First-principles data

Task: estimate the PBEsol result for Ru₃₅Al₆₅ (amorphous) (prepared by the melt-quenching technique) (remark: one sample is partly crystalline; a learned potential made the glass).
Answer: minimum Ru–Ru interatomic distance 2.44 Å, separation of the closest Ru–Al pair 2.35 Å and minimum Al–Al interatomic distance 2.44 Å